Simulation summary

We ran r2SCAN meta-GGA on Mg4ZrN4 in P-1 (anion: N) and found that its energy of hydrolysis to NH3 is -2.74 eV per H₂O.